Simulation summary

At the PBE level, GaAlP2 (space group P-4m2) (-0.8% uniaxial strain along [100]) shows a volume per atom of 20.8 Å³/atom.